Computed values

rock salt GaN with Yb on 33.3% of the cation sites, stress-free, one quasi-random Ga32Yb16N48 cell; r2SCAN+rVV10 (remark: this method missed its lab check); total energy relative to the wurtzite structure 398.2 meV per formula unit
amorphous Si3N4 with 4.3 NH2 and 4.3 NH per nm², reaction N-H* + MoCl5 → N-MoCl4* + HCl at a full inhibitor layer of benzenethiol (bound by PhSH + NH2* → C6H5S* + NH3; 3.4 per nm²), 1.16 nm² cell; r2SCAN+rVV10 (remark: one patch of a glass that a learned potential made; the slab has a lower form); atoms-in-molecules (AIM) charge of the reacting N atom at the transition state -1.63 e; atoms-in-molecules (AIM) charge of the reacting H atom at the transition state 0.41 e; atoms-in-molecules (AIM) charge of the reacting Mo atom at the transition state 2.04 e; atoms-in-molecules (AIM) charge of the reacting Cl atom at the transition state -0.54 e
a free-standing (110) film of 8 cation layers cut from polar orthorhombic (Pca21) HfO2, polar axis c, with 1 × (O replaced by NH) on each face per 36 Å² cell; r2SCAN+rVV10 (remark: not checked against measurements); average metal–NH bond length of surface μ_3-NH 2.25 Å; ⟨q_Bader⟩ of μ_3-NH at the surface -1.20 e; mean bond length of surface oxygen with 2 cation neighbours 2.01 Å; average Bader charge of surface O_2c -1.27 e; mean bond length of surface oxygen with 3 cation neighbours 2.08 Å; average Bader charge of surface O_3c -1.31 e
Sc-substituted wurtzite GaN (33.3% cation-site substitution), (0001) film at +2% biaxial strain, one quasi-random Ga32Sc16N48 cell; GGA-PBEsol (remark: not checked against measurements); stiffened longitudinal acoustic velocity along c 6.63 km/s
amorphous SiO2 with an OH density of 4.1 per nm², holding the product of O-H* + MoO2Br2 → O-MoO2Br* + HBr, reaction MoO2Br* + H2 → MoHOBr(OH)*, 1.45 nm² cell, gas at 10 Pa; transition-state theory on r2SCAN+rVV10 (remark: not checked against measurements; a lower path may exist; one patch of a glass that a learned potential made; the product can fall back, so it assumes a further step that takes 1 s; the slab has a lower form; with estimated vibrations); base-10 logarithm of the per-site net rate in s⁻¹ at 150 °C, assuming no competing reactions -13.4; base-10 logarithm of the per-site net rate in s⁻¹ at 250 °C, assuming no competing reactions -11.9; base-10 logarithm of the per-site net rate in s⁻¹ at 350 °C, assuming no competing reactions -11.8; base-10 logarithm of the per-site net rate in s⁻¹ at 450 °C, assuming no competing reactions -11.8
the gas-phase dissociative ionization e⁻ + NHEt → CH2=NH⁺ + CH3 + 2 e⁻, parent molecule: ethylaminyl radical; r2SCAN-D4//ωB97X-D3(BJ) (remark: not checked against measurements); thermochemical threshold at 0 K 10.55 eV
hydroxylated monoclinic ZrO2(-111), with 4.5 bridging OH per nm², reaction [C4H12NSi]* + Ru(EtCp)2 → EtCp* + [C4H12NSi]Ru(EtCp)* (Ru(EtCp)2 = bis(ethylcyclopentadienyl)ruthenium) at a full inhibitor layer of bis(dimethylamino)dimethylsilane (bound by SiMe2(NMe2)2 + H* → SiC4H12N* + C2H7N; 2.3 per nm²), 1.33 nm² cell, gas at 10 Pa; transition-state theory on ωB97M-V//r2SCAN+rVV10 (remark: not checked against measurements; from a constrained structure, not a true saddle; the final products' energy is unknown; the reference layer relaxed to a lower form; with estimated vibrations); base-10 logarithm of the per-site net rate in s⁻¹ at 150 °C, assuming no competing reactions -63.3; base-10 logarithm of the per-site net rate in s⁻¹ at 250 °C, assuming no competing reactions -51.5; base-10 logarithm of the per-site net rate in s⁻¹ at 350 °C, assuming no competing reactions -43.5
AlNi (211) (Pm-3m, #221); RPBE//rev-vdW-DF2 (remark: not checked against measurements); E_surf 1.75 J m⁻²